## 4-atom Mg cluster supported on α-cristobalite SiO2(101) with a single-silanol density of 4.9 nm⁻², most stable configuration found, no reaction with the surface
r2SCAN+rVV10 results
remark: this method missed its lab check; may include a change of the surface itself
energy to remove one atom from the cluster as an isolated adatom: 1.17 eV

## a 5-atom Ti cluster on monolayer MoTe2, lowest form found, unreacted with the surface
r2SCAN+rVV10 results
remark: this method missed its lab check; rests on an intact structure that is metastable against reacting with the surface; the program warned about an electronic state
energy to remove one atom from the cluster as an isolated adatom: 1.92 eV

## Al_4 on β-Si3N4(10-10) (4.5 NH2 nm⁻² and 4.5 NH nm⁻²), most stable configuration found, no reaction with the surface
r2SCAN+rVV10 results
remark: this method missed its lab check; may include a change of the surface itself; an atom lies within the surface
energy to remove one atom from the cluster as an isolated adatom: 1.65 eV

## a 3-atom Pt cluster on hydroxylated monoclinic HfO2(-111), with 2.3 terminal OH and 2.3 bridging OH per nm², lowest form found, unreacted with the surface
rev-vdW-DF2 results
remark: the same calculation in r2SCAN+rVV10 missed its lab check; rests on an intact structure that is metastable against reacting with the surface
energy to remove one atom from the cluster as an isolated adatom: 1.39 eV